Computed values

| Formula | System | Functional | Remark | log10 of the reactive uptake coefficient at 300 °C, excluding site blocking by the layer |
|---|---|---|---|---|
| loss of one H atom from adsorbed CH3CH(CH3)OH to the Ir(111) surface, leaving CH3CH(CH3)O* and H*, at a chlorine precoverage of 7.8 atoms per nm² | in-plane cell area 1.03 nm² | harmonic transition-state theory on RPBE//rev-vdW-DF2 | the barrier may be too high, as the path starts above the reactants' lowest state; the search may have missed a lower arrangement of the layer; may be too fast, as any rise to the separated fragments isn't counted | -24.1 |
| loss of one H atom from adsorbed HCHO to the Mo(110) surface, leaving HCO* and H*, at a PF3 precoverage of 3.6 per nm² | in-plane cell area 1.12 nm² | harmonic transition-state theory on RPBE//rev-vdW-DF2 | any barrier to entering the layer is left out | 0.0 |
| reaction Rh(EtCp)(chd)* → Rh(cyclo[C(CHCH3)CHCHCHCH])(chd)* + H* on Rh(211) precovered with 7.9 O per nm² | 1.78 nm² cell, chd: 1,3-cyclohexadiene | harmonic transition-state theory on RPBE//rev-vdW-DF2 | the layer rearranges into a higher form than its reference, and a lower one may exist; may be too fast, as any rise to the separated fragments isn't counted | -28.7 |
| H transfer from adsorbed HCOOH to the surface, leaving adsorbed COOH, on Ru(0001) already bearing 1.9 MeCp ligands per square nanometer | in-plane cell area 1.59 nm² | harmonic transition-state theory on r²SCAN+rVV10//rev-vdW-DF2 | the same calculation in rev-vdW-DF2 missed its lab check on clean surfaces' barriers; any barrier to entering the layer is left out | 0.0 |
| the reaction Cu(dmap)2* → Cu(dmap)* + dmap* on Al-terminated θ-CuAl2(001) precovered with 2.7 C2H5 per nm² | 1.83 nm² cell, dmap: 1-dimethylamino-2-propoxide | harmonic transition-state theory on optB88-vdW//rev-vdW-DF2 | the same calculation in rev-vdW-DF2 missed its lab check on clean surfaces' barriers; the saddle has no imaginary mode on a rigid slab; the surface itself rearranges; may be too fast, as any rise to the separated fragments isn't counted | 0.0 |
| the reaction H2* → 2 H* on Si-terminated C54-TiSi2(111) precovered with 10.3 Cl per nm² | 1.36 nm² cell | harmonic transition-state theory on optB88-vdW//rev-vdW-DF2 | the same calculation in rev-vdW-DF2 missed its lab check on clean surfaces' barriers; the layer has a lower arrangement that the search missed; the barrier may be far too high, as the path may not begin at the reactant's lowest pose; the surface itself rearranges; counts from the reactant's rearranged layer; the top may be too high, as its layer is in a higher form than the reactant's; may include a further rebuilding of the surface | -5.5 |
| decomposition Al(N(CH3)2)3(a) → Al(N(CH3)2)2(a) + N(CH3)2(a) on pre-covered Al/Sc-terminated Al3Sc(111), 5.4 I nm⁻² | in-plane cell area 2.03 nm² | harmonic transition-state theory on optB88-vdW//rev-vdW-DF2 | the same calculation in rev-vdW-DF2 missed its lab check on clean surfaces' barriers; any barrier to entering the layer is left out; may be too fast, as any rise to the separated fragments isn't counted | -5.2 |
| MoCl4(ads) → MoCl3(ads) + Cl(ads) on tetragonal MoSi2(112) (Si termination, Cl precoverage 8.1 nm⁻²) | in-plane cell area 1.24 nm² | harmonic transition-state theory on r²SCAN+rVV10//rev-vdW-DF2 | the same calculation in rev-vdW-DF2 missed its lab check on clean surfaces' barriers; the layer has a lower arrangement that the search missed; the surface itself rearranges; may include a further rebuilding of the surface; no saddle, and the path may rise further; may be too fast, as any rise to the separated fragments isn't counted | -22.0 |